DD-RSH-CAM run on ilmenite-type zinc metatitanate, niobium-on-titanium substitution finished: emission FWHM at 300 K for hole capture in charge state 0 = 0.74 eV
r2SCAN+rVV10 with HSE06 band edges run on HgCd3Se4 [Pmn21], Li on Hg's site, in the growth that favours it most finished: formation energy in the +1 charge state with the Fermi level at the valence band maximum = 1.43 eV, formation energy in the 0 charge state with the Fermi level at the valence band maximum = 0.84 eV, formation energy in the -1 charge state with the Fermi level at the valence band maximum = 0.89 eV